h-BN (No. 194), point defect Be$_\text{B}$, spin-polarized, total moment 1 μB at charge state 0 and 0 μB at charge state -1
functional: HISS
remark: such barriers missed their lab check, and real ones can be far lower
Marcus-theory energy barrier to hole capture, initial charge -1: 0.12 eV

adsorbate-free Pt(111) surface, ordered monolayer of the carboxylic acid C12H24O2 (R-COOH → RCOO* + ½ H2, R = undecyl), 1-molecule cell, 3.75 molecules/nm²
functional: optB88-vdW on rev-vdW-DF2 geometries
remark: not checked against measurements
energy of reaction per attached molecule starting from the unfunctionalised substrate and the gas (negative if downhill): -1.51 eV

six-coordinate site of α-AlF$_3$(01$\bar{1}$2), ligand transfer F* + BBr3 → Br* + BFBr2, which hands Br to a top Al atom (originally bonded to 6 F), periodic surface cell, 1.92 nm² in area
functional: r2SCAN+rVV10
bond distance of the new Br–Al bond in the final state: 2.31 Å

low-density amorphous InGaZnO$_4$ (5.24 g/cm³), O atom (of a hydroxyl; neighbours In at 2.13 Å (which has 5 O), In at 2.19 Å (6 O); H at 0.987 Å; 0.99 Å from the defect) at interstitial H (charge +1; as a hydroxyl; nearest metals In at 2.6 Å, In at 2.6 Å, In at 2.9 Å, Ga at 3.1 Å and In at 3.1 Å), 1 eV smearing, energy calibration from the experimental ZnO peak position
functional: r2SCAN with a full core hole
remark: not checked against measurements; a learned potential made the glass
oxygen K-edge photoabsorption cross section at peak 1 of 2: 0.91 Mb
O K-edge absorption cross section at the 2nd of 2 peaks: 1.48 Mb

bixbyite In$_2$O$_3$ (No. 206), nearest-neighbor Ga$_\text{In}$–C$_\text{O}$ pair, charge +2, C1 symmetry, local vibrational mode: the 2nd highest of 3 found about its light atoms
functional: DFT (r2SCAN)
remark: its lab check passed, but had no case like this
harmonic vibrational frequency: 1390 cm⁻¹
harmonic LVM frequency (defect carbon as ¹³C instead of ¹²C): 1357 cm⁻¹

HfSiO$_4$ (No. 141), nearest-neighbor N$_\text{O}$–B$_\text{Si}$ pair, global-minimum configuration found for each charge state
functional: DD-r2SCAN
remark: not checked against measurements
relaxation volume in charge state -1 with the Fermi level at the valence band maximum: -3.9 Å^3
V$_{rel}$ (q = -1, E$_F$ = CBM): -7.8 Å^3

a free-standing (001) film of 2 cation layers cut from antipolar orthorhombic (Pbca) Hf0.5Zr0.5O2, indexed on a 10.0 × 5.2 × 5.1 Å cell, Hf and Zr in alternate planes, bare
functional: r2SCAN on r2SCAN+rVV10 geometries
remark: not checked against measurements; the film left that phase as it relaxed, and what it became depends on the search
surface excess energy per unit area relative to the parent crystal, averaged over both sides: 1.272 J m-2
ΔE vs. bulk monoclinic (P21/c): 1083.6 meV per cation
vacuum-level difference ΔE$_{vac}$ between the two sides (absolute value): 0.00 eV

rhombohedral Bi2Te3 (R-3m), Nb on Bi's site
functional: hybrid DFT (HSE06)
nearest-neighbour Nb–Te distance, charge state -1: 2.88 Å
niobium displacement from the lattice site in the -1 charge state: 0.20 Å

Al8SbAs7 (F-43m), C on Al's site, an ordered alloy, on the 16e site with 3 As + 1 Sb neighbours at a mean 2.49 Å
functional: r2SCAN with HSE06 band edges
remark: this method missed its lab check on levels
ZPL for capture of a valence-band hole (initial charge state 0): 1.15 eV
Franck–Condon shift for hole capture at charge 0: 0.12 eV
⟨ħω⟩ (h⁺ capture, initial q = 0): 36 meV
lower bound on the Huang–Rhys factor S for hole capture in charge state 0: 3.2
classical barrier for nonradiative hole capture in charge state 0: 2.31 eV
PL band width W(300 K) for hole capture by the 0 state: 0.20 eV

θ-Al2O3 (C2/m), interstitial Ni, in the lowest form on its migration path
functional: DFT (PBEsol)
remark: a rival form or path lies close; the supercell may bias an open shell's anisotropy; not checked against measurements
lowest eigenvalue of the elastic dipole tensor in charge state +2, with the Fermi level at the VBM (positive for lattice expansion): 1.7 eV
middle eigenvalue of the elastic dipole tensor, charge state +2, E$_F$ at the valence band maximum (positive for lattice expansion): 14.2 eV
largest principal elastic dipole component, q = +2, Fermi level referenced to and set at the VBM (positive sign for lattice dilation): 26.5 eV

bare β-Mo$_2$N(001), ordered monolayer of the phosphonic acid C18H39O3P (R-PO(OH)2 → RPO3H* + ½ H2, R = octadecyl), 2-molecule cell, 3.69 molecules/nm²
functional: rev-vdW-DF2
remark: this kind of calculation missed its lab check; r2SCAN+rVV10's magnetism here may be an artefact; such tilts were far too large; protons moved, so the layer isn't quite the equation's product
mean chain tilt from the substrate normal: 48 °

entrance-channel complex of the gas-phase abstraction Al(N(CH$_3$)$_2$)3 + CH$_3$ ⟶ Al(CH$_3$NCH$_2$)(N(CH$_3$)$_2$)2 + CH$_4$, multiplicity = 2
functional: PBE0-D3(BJ)//ωB97X-D3(BJ)
remark: not checked against measurements
ΔH(298 K) relative to separated reactants: -103.2 kJ/mol

the reaction SiH2Cl2* → SiHCl2* + H* on Ru/Si-terminated CsCl-type RuSi(110) precovered with 12.3 O per nm², 0.97 nm² cell
functional: optB88-vdW//rev-vdW-DF2
remark: the same calculation in rev-vdW-DF2 missed its lab check on clean surfaces' barriers; the layer has a lower arrangement that the search missed; the surface itself rearranges; the search may have missed a lower arrangement of the layer; may include a further rebuilding of the surface; any barrier to entering the layer is left out; no saddle, and the path may rise further
maximum energy along the proposed reaction path, relative to the gas-phase reactant: 0.07 eV

cubic diamond (C), point defect C$_\text{i}$, spin state with total moment 1 μB for defect charge -1 and 0 μB for defect charge -2, metastable form of the defect at charge -2
functional: HISS
remark: one charge would lose its carrier to a band; such values missed their lab check
Franck–Condon shift d$_{FC}$ in charge state -1, from the geometry of charge state -2: 0.06 eV
S (q = -1, from the q = -2 geometry): 0.59
ħΩ (charge -1, -1/-2 configuration coordinate): 98 meV
Franck–Condon shift d$_{FC}$ in charge state -2, from the geometry of charge state -1: 0.06 eV
S (q = -2, from the q = -1 geometry): 0.58
ħΩ (charge -2, -1/-2 configuration coordinate): 97 meV

a shorted capacitor of wurtzite Al0.67Sc0.33N (0001) between Ti-ended TiN(111) electrodes, 8 cation planes thick, ordered alloy with zigzag chains of the rarer cation, rock-salt TiN strained to fit the film, abrupt single-domain model, with Nb in place of the metal of the electrode's first plane at its top interface, polarized away from the top interface
functional: LDA on r2SCAN+rVV10 geometries
remark: not checked against measurements; the electrode is strained by up to 5.6%
change in the top-interface n-type Schottky barrier height relative to the unmodified interface: -0.03 eV

Si-on-Al substitutional defect near the amorphous Al$_2$O$_3$/amorphous SiO$_2$ heterointerface, 5-coordinated site (all O) in amorphous Al$_2$O$_3$, 4.9 Å away from interface 2
functional: HISS
remark: one site in one model; a metastable level in HSE06; involves a charge at which the stack's own anions bond to each other; the same calculation in HSE06 missed its lab check
thermodynamic transition level ε(+3/+2) relative to the valence band maximum of amorphous Al$_2$O$_3$: 1.10 eV

a single Cr adatom on TiN(111), with a full layer of O in the places of the next N
functional: transition-state theory on RPBE with r2SCAN+rVV10's prefactor
remark: the same calculation in r2SCAN+rVV10 missed its lab check on barriers; an idealized termination
jump rate per path along the easiest diffusion direction at 25 °C: 8.2e+09 s⁻¹
jump rate per path along the easiest diffusion direction at 100 °C: 2.5e+10 s⁻¹
jump rate per path along the easiest diffusion direction at 250 °C: 8.9e+10 s⁻¹

a-InGaZnO (In:Ga:Zn = 2:3:1), O atom (bonded to 1 In and 1 Ga at 1.79 to 2.01 Å), melt-quench model no. 6, without defects
functional: HSE06 on r2SCAN geometries
remark: such values missed their lab check; a learned potential made the glass
oxygen-17 quadrupolar coupling C_Q: -6.68 MHz

elementary step SiH$_4$* → SiH$_3$* + H* on the Si termination of tetragonal MoSi$_2$(112) at 4.8 nm⁻² Cl precoverage, slab area 1.24 × 10⁻¹⁴ cm² per cell
functional: rev-vdW-DF2
remark: this method missed its lab check on clean surfaces' barriers; the saddle has no imaginary mode on a rigid slab
forward barrier E$_a$,fwd, referenced to the adsorbed reactant: 0.23 eV
coverage-induced shift of the transition-state energy from its clean-surface value, both relative to the gas phase: -0.22 eV

RhSi (No. 62), vacancy-assisted Zr migration, substitutional on the Rh site, paired with a Rh vacancy, b < a < c setting, chemical potentials limited by the elemental phases or spontaneous vacancy formation, competing compounds neglected
functional: RPBE on r2SCAN geometries
remark: the same calculation in r2SCAN missed its lab check; may not be converged with the cell's size; an upper bound; diffusion in real samples may be far faster
activation energy of diffusion with equilibrium vacancies, Rh-rich: 4.80 eV
activation energy of diffusion with equilibrium vacancies, Si-rich: 3.22 eV

hydroxylated α-cristobalite SiO$_2$(101) (single silanols, 4.9 OH/nm²), Cl atom (bonded to 2 Al) of intact adsorbed [AlMe2Cl]2, coverage 0.61 × 10¹⁴ cm⁻²
functional: HSE06 ΔSCF on r2SCAN+rVV10 geometries
remark: not checked against measurements; partly dissociated, with a bond stretched by over 18%
core-level Cl 2p3/2 binding-energy shift (relative to Cl bonded to 2 Al in gaseous [AlMe2Cl]2): -0.81 eV

aqueous-phase scission of the tungsten–oxygen bond in WO$_2$(OH)-OWO$_2$OH (a molecular model for WO$_3$) by H$_3$PO$_4$, 6 added explicit waters, c(etchant) = 1 mol/L, via initial addition of the new group to the metal
functional: ωB97M-V/C-PCM//B3LYP-D4
remark: this method missed its lab check; the change with temperature is unreliable; the vibrations don't confirm a saddle; the metal has fewer neighbors than in many solids, so may react far more easily than its film; the metal may hold too few waters; ωB97M-V's barriers on metals are below measured ones; forms with a further bridge, which can be much lower, were left out
lg(k/s⁻¹) per bond from Eyring theory at 80 °C and c(etchant) = 1 mol/L: 3.1
lg(k/s⁻¹) per bond from Eyring theory at 160 °C and c(etchant) = 1 mol/L: 4.8

4H-SiC, nearest-neighbor Be$_\text{Si}$–B$_\text{C}$ pair, global-minimum configuration found for each charge state
functional: DD-r2SCAN
remark: not checked against measurements
lowest eigenvalue of the elastic dipole tensor in charge state -1, with the Fermi level at the VBM (positive for lattice expansion): -0.2 eV
middle eigenvalue of the elastic dipole tensor, charge state -1, E$_F$ at the valence band maximum (positive for lattice expansion): 7.5 eV
largest principal elastic dipole component, q = -1, Fermi level referenced to and set at the VBM (positive sign for lattice dilation): 11.9 eV

Cu (Fm-3m), cleavage through a sheet of Zn on Cu sites in the (100) plane, 3.92 Zn per nm² or 1 per 4 primitive cells of the plane, neutral cell, cut between atomic planes 1.79 Å apart
functional: DFT (r2SCAN)
tensile stress across the cleavage plane when rigidly opened by 2.2 Å: 4.70 GPa

Al3Sc (Pm-3m), randomly placed P atoms on Al sites, 2.9 per 100 lattice sites, or 4% of the Al sites
functional: r2SCAN on PBEsol geometries
N(E$_F$): 0.32 states/(eV atom)

WS$_2$, PKA on the W sublattice, 2H polytype, bonded to 6 S, 150-atom supercell at 0 K, r2SCAN+rVV10 lattice, recoil along [-1 0.52 0.48 0.11], 36° off a bond direction, passing 0.9 Å from the W atom 3.0 Å ahead, single trajectory at 35.7 eV recoil
functional: DFT (r2SCAN)
remark: not checked against measurements; run without spin, though a magnetic state lies lower
E$_{stored}$ (relaxed defect configuration): 8.28 eV

polar o-phase (Pca21) HfO$_2$ (111) film with 5 layers of metal ions and vacuum on both sides, P$_s$ along c, 1×2 surface mesh, O²⁻ added to and removed from the positive and negative faces respectively, 1 each per 90 Å² cell
functional: r2SCAN+rVV10
remark: not checked against measurements
E(film with charges on its faces) − E(bare film), per charge pair: -0.912 eV
vacuum level difference between the polar faces (positive minus negative): 0.41 eV
shift in bulk-based ionization potential from the bare-slab value (averaged over both surfaces): 0.02 eV

the aqueous cleavage of the Si-N bond of Si(SiH3)3-NHSiH3 (a cluster model of silicon-rich nitride) by HF with H3O⁺, 3 further explicit waters, etchant at 1 mol/L, its parts already together, associative path
functional: PBE0-D3(BJ)/SMD//B3LYP-D4
remark: this method missed its lab check; the change with temperature is unreliable; ωB97M-V's Si-N barriers are far below those from measured etch rates
decadic logarithm of the Eyring–Polanyi rate per bond in s⁻¹ at 80 °C with the pre-formed etchant complex at 1 mol dm⁻³: 7.8

adsorbate-free Co(0001) surface, ordered monolayer of the thiol C12H26S (R-SH → RS* + ½ H2, R = dodecyl), 1-molecule cell, 3.81 molecules/nm²
functional: r2SCAN+rVV10 on rev-vdW-DF2 geometries
remark: not checked against measurements
energy of reaction per attached molecule starting from the unfunctionalised substrate and the gas (negative if downhill): -2.70 eV
WF of the uncoated surface: 5.12 eV

ClF$_3$ on fluorinated bixbyite Y$_2$O$_3$(111) (3.1 bridging F/nm²), coverage 0.52 per nm², reacted: split into F2Cl (on Y) and F (on Y), 1 Cl-F bond opened
functional: r2SCAN+rVV10
remark: not checked against measurements; other products may be lower
reactive chemisorption energy, gas-phase reference (negative = exothermic): -4.49 eV

beta-Ga$_2$O$_3$ (No. 12), nearest-neighbor S$_\text{O}$–Li$_\text{Ga}$ pair, global-minimum configuration found for each charge state
functional: DFT (r2SCAN)
remark: not checked against measurements
relaxation volume in charge state +2 with the Fermi level at the valence band maximum: 12.0 Å^3
V$_{rel}$ (q = +2, E$_F$ = CBM): 26.4 Å^3
biaxial strain coefficient of the formation energy ((001) plane, tensile strain positive) in charge state +2, Fermi energy at the valence-band maximum: -19 meV/%
strain derivative of the defect formation energy under uniaxial tension along [100], charge state +2, Fermi level at the VBM: 83 meV/%

ordered Ga$_{0.875}$Al$_{0.125}$As (No. 216), point defect Zn$_\text{i}$, alloy with ordered site occupancies
functional: DFT (r2SCAN)
Bader charge on Zn for defect charge state q = +2: 0.65 e
Bader charge on Zn for defect charge state q = +1: 0.35 e